Q: What does r2SCAN give for TiB2 in P6/mmm (AlB2-type structure, in shear on (0001) along [2-1-10], other stresses relaxed)?
A: The d(Ti–B) of the most stretched bond at shear strain γ = 38.5% is 2.959 angstrom.